1. CaMo2O4 (space group No. 227): r²SCAN+U density 5.15 g cm⁻³, formation energy with respect to competing phases 34 meV atom⁻¹
2. CrNbO6Ti (space group No. 113): r²SCAN+U mean atomic volume 10.7 Å³ per atom
3. O2SnZn (space group No. 29): r²SCAN+rVV10 magnetic moment per atom 0.00 Bohr magnetons per atom
4. B8Cr2NdSc (space group No. 38): DFT (r2SCAN) heat of formation -0.62 eV atom⁻¹
5. CuAl3Sb2Te2 (space group Pmc21): DFT (r2SCAN) heat of formation -0.34 eV atom⁻¹
6. CaGeN2 (space group Pna21), (100) surface: DFT (r2SCAN) E_surf 1.11 J m⁻²
7. (11-23)-oriented NTa3 surface (space group No. 167): DFT (r2SCAN) E_surf 2.49 J m⁻²
8. chrysoberyl (Al2BeO4): DFT (r2SCAN) density 3.71 g cm⁻³, formation energy with respect to competing phases -16 meV atom⁻¹, atomization energy per atom 6.42 eV atom⁻¹ [expt.: density = 3.73 g/cm³ (chrysoberyl)]
9. O3SnTi (space group No. 160): hybrid DFT (HSE06) heat of formation -2.29 eV atom⁻¹
10. Si2As2O7 (space group C2): DFT (r2SCAN) mean atomic volume 15.9 Å³ per atom
11. ordered Zr0.2Ti0.8C (space group No. 166), spin-orbit: if heavy: DFT (r2SCAN) r2SCAN resistivity of a square wire of width 8 nm at 300 K, including any spin-orbit correction 48.1 μΩ·cm
12. AuInSn2Te8Zn2 (space group No. 16): r²SCAN+rVV10 density 6.17 g cm⁻³, formation energy with respect to competing phases 48 meV atom⁻¹, atomization energy per atom 2.91 eV atom⁻¹
13. AgCrO4Pd (space group No. 62): r²SCAN+U highest magnetic moment on any atom 2.40 μB, saturation magnetization 0.00 T, min(E_non-FM) − E_FM -1 meV per magnetic atom
14. delafossite CuO2Rh (space group No. 166): r²SCAN+U with the gap of HSE06, with independent particles imaginary part of the film's refractive index at 248 nm 1.23, n (film, λ = 248 nm) 2.71
15. CuAu-ordered CuInS2 (space group No. 115): hybrid DFT (HSE06) magnetic moment per atom 0.00 Bohr magnetons per atom
16. (100)-oriented AlO5TiY surface (space group No. 15): DFT (r2SCAN) IP 6.52 eV
17. Al6B8Be2O27Sr4 (space group No. 155): PBE0 calculated bandgap 7.02 eV
18. ordered Sn0.875Ge0.125O2 (space group No. 71): DFT (r2SCAN) aa component of the lattice thermal conductivity tensor at 300 K (BTE with r2SCAN force constants) 25.33 W/mK, r2SCAN lattice thermal conductivity κ_L in the b direction at 300 K from the phonon Boltzmann equation 24.61 W/mK, lattice contribution to the c-axis thermal conductivity at 300 K from Boltzmann transport theory at the r2SCAN level 28.89 W/mK, r2SCAN BTE mean free path Λ_50 at 50% thermal conductivity accumulation at 300 K 75.3 nm, directionally averaged lattice thermal conductivity κ_l at 300 K for a monoisotopic composition (Peierls–Boltzmann equation, r2SCAN) 27.31 W/mK, Γ_4ph/Γ_total of heat-carrying phonons at 300 K (r2SCAN, BTE) 3.7 %
19. P3SiW (space group No. 160): rev-vdW-DF2 mean atomic volume 17.9 Å³ per atom
20. AsGe (space group No. 58): hybrid DFT (HSE06) mean atomic volume 30.0 Å³ per atom
21. Al2B2CoFeMn (space group No. 10): DFT (r2SCAN) density 5.92 g cm⁻³, formation energy with respect to competing phases 23 meV atom⁻¹, atomization energy per atom 4.99 eV atom⁻¹, DOS(E_F) 0.33 per eV per atom
22. O26SbTa3Zr8 (space group No. 30), temperature: 300: Boltzmann equation in r²SCAN mode-averaged phonon linewidth normalized by frequency at 300 K with the r2SCAN meta-GGA 1.6 %, relative coherence contribution to the lattice thermal conductivity at 300 K (BTE, r2SCAN) 22.43 %
23. Al2Ti3O9 (space group C2/c): DFT (r2SCAN) magnetic moment per atom 0.00 Bohr magnetons per atom
24. Ca4FeO12V3 (space group No. 2): r²SCAN+U density 4.30 g cm⁻³